First-principles data

tetragonal ZrNbSn in I4/mmm by r²SCAN → magnetic moment 0.00 μB per atom
tetragonal U₂RhC₂ in I4/mmm by r²SCAN → magnetic moment 0.54 μB per atom
tetragonal CaSnF₄ in P4/mmm by r²SCAN → magnetic moment 0.00 μB per atom
monoclinic CaCuSi₂ in P2₁/m by r²SCAN → magnetic moment 0.00 μB per atom
monoclinic ScSe₃ in P2₁/m by optB86b-vdW → magnetic moment 0.00 μB per atom
monoclinic Ba₂Cu(AsO₄)₂ in C2/m by r2SCAN+U → magnetic moment 0.00 μB per atom
Li2YSi2 in I4/mmm by r2SCAN+rVV10 → magnetic moment 0.00 μB per atom
Si (elemental silicon) by r²SCAN → magnetic moment 0.00 μB per atom
LuRhO3 in Pnma by HSE → magnetic moment 0.00 μB per atom
cubic ZrIrSb in F4̄3m by r²SCAN → magnetic moment 0.00 μB per atom
PrSbTe in P4/nmm by GGA-PBEsol (remark: 4f moments left out) → magnetic moment 0.00 μB per atom
hexagonal RbAg₃Al₂ in P6/mmm by r²SCAN → magnetic moment 0.00 μB per atom